Calculated properties

crystal & symmetry & functional & hole mass (harmonic mean over directions) [m_e] \\
\hline
MgSSeTe$_2$Tl$_2$ & P1 & LDA & 0.118 \\